* the gas-phase oxidative addition Pt(CH2CHCH2)2 + CH3CH2I → Pt(CH2CHCH2)2(C2H5)I: ωB97X-D3(BJ) Hirshfeld partial charge on Pt in the reaction product 0.47 e
* the gas-phase oxidative addition Pt(CH2CHCH2)2 + H2O → PtH(CH2CHCH2)2(OH): ωB97X-D3(BJ) (remark: the path may end in a higher isomer of the product) Hirshfeld partial charge on Pt in the reaction product 0.48 e